{"compound": "β-Si3N4(0001) functionalized with NH2 at 6.0/nm² and NH at 6.0/nm²", "system": "band of the antisymmetric N-H stretch of NH2 bonded to Si (one mode per cell) at the reacting site after the step N-H* + HfBr4 → N-HfBr3* + HBr, lateral cell size 1.5 nm²", "method": "DFT-PBEsol", "remark": "the product may have lower forms", "average length of the bonds undergoing the stretching vibration [Å]": 1.022}